DFT results

| Crystal | Symmetry | Functional | Result |
|---|---|---|---|
| monoclinic Zr3Co2Si4 | C2/m | DFT (r2SCAN) | electrons per atom (filled shells, Zr 4d) 3.2; band centre from the Fermi level (filled shells, Zr 4d) -2.73 eV; electrons per atom (filled shells, Co 3d) 8.0; band centre from the Fermi level (filled shells, Co 3d) -2.37 eV; electrons per atom (filled shells, Si 3p) 3.0; band centre from the Fermi level (filled shells, Si 3p) -3.90 eV |
| rhombohedral Ti2FeIrSb2 | R3m | DFT (r2SCAN) | electrons per atom (filled shells, Ti 3d) 2.9; band centre from the Fermi level (filled shells, Ti 3d) -1.73 eV; electrons per atom (filled shells, Fe 3d) 6.9; band centre from the Fermi level (filled shells, Fe 3d) -2.06 eV; electrons per atom (filled shells, Ir 5d) 8.2; band centre from the Fermi level (filled shells, Ir 5d) -3.13 eV |
| monoclinic Mn3O2F4 | P21/c | r2SCAN+U | electrons per atom (filled shells, Mn 3d) 4.9; band centre from the Fermi level (filled shells, Mn 3d) -4.00 eV; electrons per atom (filled shells, O 2p) 5.1; band centre from the Fermi level (filled shells, O 2p) -3.86 eV; electrons per atom (filled shells, F 2p) 5.7; band centre from the Fermi level (filled shells, F 2p) -5.80 eV |
| rhombohedral SrMgAg4Al2 | R-3m | DFT (r2SCAN) | electrons per atom (filled shells, Ag 4d) 9.8; band centre from the Fermi level (filled shells, Ag 4d) -5.48 eV; electrons per atom (filled shells, Al 3p) 3.0; band centre from the Fermi level (filled shells, Al 3p) -2.67 eV |